Compound & System & Functional & Remark & Result \\
\hline
dissociation of adsorbed CH3OH to adsorbed CH3 and OH on the Ir(111) surface with CO preadsorbed at a coverage of 3.9 nm⁻² & 1.03 nm² cell & optB88-vdW//rev-vdW-DF2 & not checked against measurements & reaction energy at infinite separation of the adsorbed species 0.13 eV \\
the reaction Co(tmeda)Cl2* + B* → Co(tmeda)Cl* + BCl* on Co(0001) & tmeda: tetramethylethylenediamine & optB88-vdW//rev-vdW-DF2 & this method puts whole depositions too far uphill; a bond is so stretched that an adsorbate may be little more than its pieces; a pose with a barely broken bond is lower & reaction energy at infinite separation of the adsorbed species -0.30 eV \\
cleavage of ZrI3* into ZrI2* + I* on a D0₂₃ ZrAl3(110) slab terminated by Al & - & optB88-vdW//rev-vdW-DF2 & this method puts whole depositions too far uphill & reaction energy at infinite separation of the adsorbed species -0.31 eV \\
hydroxylated α-Al2O3(0001) surface (15.3 bridging OH nm⁻²) & reaction O-H* + Ga2Cl6 → O-Ga2Cl5* + HCl (first ligand exchange), 1.37 nm² cell & HSE06-D3(BJ)//r2SCAN+rVV10 & not checked against measurements & reaction energy at the most stable site found, from separated reactants to separated products -1.96 eV \\
reaction Ru(Me-amd)2(CO)2* → Ru(Me-amd)(CO)2* + Me-amd* on Ru(0001) & Me-amd: N,N'-dimethylacetamidinate & RPBE//rev-vdW-DF2 & this method puts whole depositions too far uphill; a ligand is bound by another atom than usual & reaction energy at infinite separation of the adsorbed species -0.78 eV \\
amorphous GeSe2 & reaction Se-Se + HCl → Se-Cl + H-Se of one molecule with one Se-Se bond, mean over 3 typical bonds & PBE0-D3(BJ) on r2SCAN+rVV10 geometries & the same calculation in r2SCAN+rVV10 missed its lab check on reaction energies; a learned potential made the glass; many such bonds gave no path; at some sites the attacked bond doesn't fully break & product-state energy with the free molecule plus empty glass as the zero of energy (negative = more stable) 0.52 eV \\
hydroxylated monoclinic HfO2(-111), with 2.3 terminal OH and 2.3 bridging OH per nm² & reaction O-H* + SiMeCl3 → O-SiMeCl2* + HCl (first ligand exchange), 1.31 nm² cell & rev-vdW-DF2//r2SCAN+rVV10 & not checked against measurements & E_rxn (non-interacting reactants to non-interacting products) -0.80 eV; reaction energy from separated reactants to separated products at the most favorable site found -0.94 eV; net energy change for adsorption plus surface reaction, starting from separated reactants and excluding product desorption -1.35 eV; desorption energy of the gas-phase product 0.56 eV \\
Si(100)-2×1 surface with one OH and one H per dimer and all OH groups aligned on one side of the row & reaction O-H* + O-GaMe2* → (O)2GaMe* + CH4 (later ligand exchange; following O-H* + GaMe3 → O-GaMe2* + CH4; the grafted Ga is bonded to one O and one OH of the surface), 1.18 nm² cell & rev-vdW-DF2//r2SCAN+rVV10 & not checked against measurements & reaction energy ΔE with the products at infinite separation -0.18 eV; ΔE_rxn to the adsorbed products, prior to product desorption -0.33 eV; desorption energy of the gas-phase product 0.15 eV \\
otherwise clean AlN(10-10) & reaction Cl* + H* → HCl(g) (recombinative desorption) at two top atoms that face each other across a trough (Al-Cl and N-H), 1.23 nm² cell & rev-vdW-DF2//r2SCAN+rVV10 & not checked against measurements & reaction energy ΔE with the products at infinite separation 3.08 eV \\
Al–EtCp bond-breaking step Al(CH3CH(CH2)CH3)2(EtCp)* → Al(CH3CH(CH2)CH3)2* + EtCp* on Al/Ru-terminated RuAl(110) & - & rev-vdW-DF2 & this method puts whole depositions too far uphill; an adsorbate's ring lies on the surface, and has nearly left its metal & reaction energy at infinite separation of the adsorbed species -0.34 eV \\
4H-SiC(0001) surface with each topmost Si atom terminated by one H atom & etch step (*C)SiH3 → *CH + SiH2(g) (SiH2 leaving; once the site has reacted with 2 H2), 0.98 nm² cell & HSE06-D3(BJ)//r2SCAN+rVV10 & r2SCAN+rVV10 missed its lab check on desorption; may include the relief of strain in an etched pit; on the hexagonally stacked one of this polytype's two terraces & reaction energy ΔE with the products at infinite separation 1.62 eV \\
otherwise hydrogen-terminated Ge(001) 2x1 surface & reaction CH3* + H* → CH4(g) (recombinative desorption) at facing atoms of two dimer rows (Ge-CH3 and Ge-H), 2.56 nm² cell & r2SCAN+rVV10 & not checked against measurements & reaction energy with products at infinite separation 1.33 eV; reaction energy with products still adsorbed 1.18 eV; desorption energy of the gaseous product 0.15 eV \\
loss of one O atom from adsorbed RhO(CH2CHCH2) to the Rh(100) surface, leaving Rh(CH2CHCH2)* and O* & - & optB88-vdW//rev-vdW-DF2 & this method puts whole depositions too far uphill & reaction energy at infinite separation of the adsorbed species -0.08 eV \\
SrTiO3 (amorphous) & reaction Ti-O + HCl → Ti-Cl + H-O of one molecule with one Ti-O bond, at one 1.79 Å bond picked for a low transition state, with the attacked Ti bonded to 5 O, and the leaving O to 2 Ti and 1 Sr at angles of 106° and 157° to the bond & rev-vdW-DF2 on r2SCAN+rVV10 geometries & the same calculation in r2SCAN+rVV10 missed its lab check on reaction energies; a learned potential made the glass; other bonds change too; the search is unsure in glasses with a metal; the molecule falls apart with no barrier; the attacked bond doesn't fully break & product-state energy with the free molecule plus empty glass as the zero of energy (negative = more stable) -0.68 eV \\
surface reaction cyclo[C(CHO)CHCHCHCH](ads) → cyclo[C(CO)CHCHCHCH](ads) + H(ads) on Pt(111) & - & RPBE//rev-vdW-DF2 & not checked against measurements & reaction energy at infinite separation of the adsorbed species -0.63 eV \\
the reaction Si2H6* + Br* → SiH3SiH2* + HBr* on Si-terminated NbSi2(10-12) precovered with 6.5 Br per nm² & 1.53 nm² cell & rev-vdW-DF2 & not checked against measurements; the surface itself rearranges; an adsorbed state may be short-lived; the layer rearranges into a higher form than its reference, and a lower one may exist & reaction energy at infinite separation of the adsorbed species 0.21 eV \\
reaction Hf(MeCp)2N* + H* → Hf(MeCp)N* + MeCpH* on Hf/N-terminated HfN(100) & MeCpH: 1-methylcyclopentadiene & RPBE//rev-vdW-DF2 & this method puts whole depositions too far uphill; an adsorbate's ring lies on the surface, and has nearly left its metal & reaction energy at infinite separation of the adsorbed species 0.54 eV \\
SiCl2N(CH3)2* dissociation into N(CH3)2* and SiCl2* on the Co/Si-terminated CoSi2(110) surface & - & rev-vdW-DF2 & not checked against measurements & reaction energy at infinite separation of the adsorbed species -0.01 eV \\
SiH2I2* → SiH2I* + I* on Si-terminated NiSi2(111) with 6.1 I nm⁻² preadsorbed & 1.15 nm² cell & r2SCAN+rVV10//rev-vdW-DF2 & not checked against measurements & reaction energy at infinite separation of the adsorbed species -0.11 eV \\
CH2* → CH* + H* on Si-terminated HfSi(210) (b < c < a) & - & optB88-vdW//rev-vdW-DF2 & not checked against measurements & reaction energy at infinite separation of the adsorbed species 0.25 eV \\
CH2C* → CH2* + C* on the (101) facet of θ-CuAl2, Al/Cu-terminated & - & rev-vdW-DF2 & not checked against measurements; the surface itself rearranges & reaction energy at infinite separation of the adsorbed species 0.46 eV \\
bare zinc-blende ZnS(110) & etch step *SH + *SH → *S + H2S(g) (H2S forming from SH and a neighbouring SH; once the site has reacted with 2 HBr), 1.22 nm² cell & r2SCAN+rVV10 & not checked against measurements; the initial surface may have a lower form & ΔE_rxn (to separated products) 1.09 eV; ΔE_rxn (to adsorbed products) 0.06 eV \\
reaction TiCpCl3* → TiCpCl2* + Cl* on Si/Ti-terminated Ti5Si3(0001) & - & r2SCAN+rVV10//rev-vdW-DF2 & this method puts whole depositions too far uphill; run without spin, with rev-vdW-DF2's change with spin added; the program warned about an electronic state; an adsorbate's ring lies on the surface, and has nearly left its metal & reaction energy at infinite separation of the adsorbed species -2.61 eV \\
the reaction Si3H8* → SiH3SiHSiH3* + H* on Co/Si-terminated CoSi(100) precovered with 8.5 Cl per nm² & 1.17 nm² cell & rev-vdW-DF2 & not checked against measurements; the surface itself rearranges; it may split as it lands; the layer rearranges into a higher form than its reference, and a lower one may exist & reaction energy at infinite separation of the adsorbed species 0.26 eV \\